Ru (space group P63/mmc), randomly placed Cu atoms on Ru sites, 3.1 per 100 lattice sites, atoms at rest, averaged over directions | PBEsol + Kubo-Greenwood | ρ$_0$ 13.0 μΩ·cm | residual electrical resistivity normalized by defect concentration 4.2 μΩ cm per % of sites
Ir (space group No. 225), gallium atoms randomly occupying iridium lattice sites, N$_{defects}$/N$_{sites}$ = 2.9/100, static ions, directional average | PBEsol + Kubo-Greenwood | ρ$_0$ 11.5 μΩ·cm | residual electrical resistivity normalized by defect concentration 4.0 μΩ cm per % of sites